Relaxed structures from a DFT study of a free-standing 1.78 nm thick (111) film of OsSi (Pm-3m); 21 atomic layers, both faces Si-terminated

They can include metastable forms, forms that only their symmetry keeps from distorting, and reference structures, such as a clean host or a free molecule. Many lattices were held, and may come from another functional.

A film (10 Os and 11 Si atoms), relaxed in PBEsol:
21
Lattice="4.1573 0 0 2.0786 3.6003 0 0 0 32" pbc="T T F"
Si 2.079 1.2 7.592
Os 4.157 2.4 8.447
Si 0 0 9.042
Os 2.079 1.2 10.107
Si 4.157 2.4 10.883
Os 0 0 11.779
Si 2.079 1.2 12.609
Os 4.157 2.4 13.473
Si 0 0 14.288
Os 2.079 1.2 15.156
Si 4.157 2.4 16
Os 0 0 16.844
Si 2.079 1.2 17.712
Os 4.157 2.4 18.527
Si 0 0 19.391
Os 2.079 1.2 20.221
Si 4.157 2.4 21.117
Os 0 0 21.893
Si 2.079 1.2 22.958
Os 4.157 2.4 23.553
Si 0 0 24.408

A film (10 Os and 11 Si atoms), relaxed in r2SCAN:
21
Lattice="4.1573 0 0 2.0786 3.6003 0 0 0 32" pbc="T T F"
Si 2.079 1.2 7.592
Os 4.157 2.4 8.442
Si 0 0 9.044
Os 2.079 1.2 10.109
Si 4.157 2.4 10.882
Os 0 0 11.781
Si 2.079 1.2 12.61
Os 4.157 2.4 13.471
Si 0 0 14.289
Os 2.079 1.2 15.156
Si 4.157 2.4 16
Os 0 0 16.844
Si 2.079 1.2 17.711
Os 4.157 2.4 18.529
Si 0 0 19.39
Os 2.079 1.2 20.219
Si 4.157 2.4 21.118
Os 0 0 21.891
Si 2.079 1.2 22.956
Os 4.157 2.4 23.558
Si 0 0 24.408
